Calculated properties

PBE run on GeSiO4 (space group C2221), (110) surface, 15.2 Å film finished: specific surface energy = 0.90 J m⁻²
HSE06 run on hexagonal InTe (space group P6_3/mmc), free-standing 2D crystal, 2L finished: E_vac − E_CBM = 3.85 eV
LDA run on monoclinic TeSe (space group P2) finished: volume per atom = 27.3 Å3/atom
LDA run on orthorhombic SnSi(100) (space group Pmma), H-terminated 4.3 Å slab finished: computed bandgap = 0.45 eV